Calculations on nitrogen atom adsorbed on Al/Ni-terminated NiAl (110) at an Al(CH₃) precoverage of 7.5 per nm² (cell cross-section 0.94 nm^2) with rev-vdW-DF2 (remark: this method missed its lab check on clean surfaces) yield a reaction energy of formation from gaseous NH₃ and gaseous H₂ of 1.18 eV and a coverage-induced change in adsorption energy from the clean surface (positive if weaker) of 0.75 eV.

Calculations on a single Co adatom on a single pseudomorphic layer of Cu on Rh(111) with PBEsol (remark: the added element's arrangement is assumed) yield a shortest adatom–Cu bond length at the global-minimum site of 2.30 Å, a height above the topmost atom of the clean surface at the most stable adsorption site of 1.59 Å, a Bader charge in the most favourable adsorption site of 0.14 e, an adatom local spin magnetic moment, magnitude, by Hirshfeld analysis at the energetically most favourable site of 2.09 μ_B and a hcp−fcc hollow-site energy difference of 0.032 eV.

Calculations on As on P's site at the P core of the 30° Shockley partial in InP (F-43m) (Burgers vector 1/6⟨112⟩, line along ⟨110⟩, glide plane (111), core structure: glide set, with its core atoms paired along the line, one defect per 16.7 Å of line) with r²SCAN (remark: this method missed its lab check in Si) yield a segregation energy to the dislocation with EF at VBM + 0.49 eV, sign chosen so that positive means attraction of 0.09 eV and a segregation energy to the dislocation with EF at VBM + 0.99 eV, sign chosen so that positive means attraction of 0.11 eV.

Calculations on AlN (wurtzite), Ga content 12.5% and La content 12.5% of cation sites (fully relaxed, one Al₃₆Ga₆La₆N₄₈ SQS, lowest unconstrained polarization switching pathway found for 48 f.u.) with r2SCAN+rVV10 yield a volume per cation at the transition state of 23.57 Å^3, a transition-state c/a ratio of 1.618 and a calculated VBM–CBM gap (at the transition state) of 2.5 eV.

Calculations on the La_{Hf}–C_{O} pair in monoclinic HfO₂ (P2₁/c) (charge +2, spin 1/2, on the O site with 3 Hf at a mean 2.08 Å, about C1 symmetry, nucleus: La with 7 O at 2.23 to 2.90 Å, part of the defect, 3.22 Å from the atom with the most spin) with DD-PBE0 on HSE06 geometries (remark: the isotropic part lacks core polarization) yield an isotropic part of the ¹³⁹La hyperfine tensor of 12.0 MHz and an axial component T of the ¹³⁹La A-tensor (A∥ = a_iso + 2T) of 4.66 MHz.

Calculations on acetylacetone (enol) adsorbed on bare Si(111), with adatoms and rest atoms (2×2) (coverage 0.65 per nm², intact) with r2SCAN+rVV10 (remark: this method missed its lab check; at best metastable, as a reacted form is lower in r2SCAN+rVV10) yield an adsorption energy E_ads (negative = exothermic) of -1.96 eV.

Calculations on the reaction Cu(hfac)(cod)(g) + 8/3 NH3(g) → Cu(s) + cod(g) + 3/2 C2H2(g) + 2 CO(g) + 4/3 N2(g) + 6 HF(g) (cod: 1,5-cyclooctadiene, hfac: hexafluoroacetylacetonate) with ωB97M(2) with measured sublimation enthalpies (remark: the same calculation in ωB97M-V missed its lab check) yield an enthalpy of reaction at 298 K of 2.91 eV.

With HISS, we obtain for the V_{Ga}–P_{N} pair in wurtzite GaN (total magnetization (μB): 1 for q = 0, 0 for q = -1) (remark: the same atoms are lower as another defect; it has rearranged away from the named sites; such values missed their lab check) a vertical photoionisation energy for electron release from charge state -1 of 2.62 eV and a vertical emission energy for radiative hole capture at charge state -1 of 1.44 eV.

With PBEsol on rescaled r2SCAN geometries, we obtain for a free-standing 0.83 nm thick (10-10) film of Al3Ir (P63/mmc) (7 atomic layers, both faces Al-terminated, 300 K, current along [0001]) (remark: not checked against measurements) a width-normalised ballistic conductance for a chemical potential shift of -0.2 eV of 2.84 G₀/nm, a width-normalised ballistic conductance for a chemical potential shift of -0.1 eV of 2.27 G₀/nm, a width-normalised ballistic conductance for a chemical potential shift of +0.1 eV of 1.23 G₀/nm and a width-normalised ballistic conductance for a chemical potential shift of +0.2 eV of 2.05 G₀/nm.

With RPBE//r2SCAN+rVV10, we obtain for the reaction O-H* + InCp → O-In* + CpH (first ligand exchange) on (0001) surface of α-Al₂O₃, hydroxylated with 15.3 bridging OH per nm² (slab area 1.37 nm² per cell) (remark: r2SCAN+rVV10 missed its lab check on barriers) an intrinsic activation energy (adsorbed state to transition state) of 1.52 eV, an energy of the transition state with respect to the infinitely separated reactants of 1.81 eV, a reverse activation barrier Ea,r with respect to the adsorbed products of 0.89 eV and an overall energy barrier including desorption (largest rise from any state to a subsequent one) of 1.81 eV.

With r2SCAN on HSE06 geometries, we obtain for the S_{N}–Hf_{Al} pair in w-AlN (charge +1, spin 1/2, about Cs symmetry, nucleus: Al with 3 N at 1.85 to 1.86 Å and 1 S at 2.21 Å, 3.83 Å from the atom with the most spin) (remark: the isotropic part lacks core polarization) an isotropic hyperfine parameter a for ²⁷Al of 48.1 MHz and an axial part b of the aluminum-27 hyperfine interaction (A∥ = A_iso + 2b) of 3.99 MHz.

With r²SCAN, we obtain for C trapped at a vacancy of Si in VSi2 (P6222) (C next to 5 Si and 5 V) a shortest C-Si interatomic distance of 2.30 Å, a shortest C-V interatomic distance of 2.40 Å and a distance from C to the nearest ideal Si lattice site (vacant) of 0.12 Å.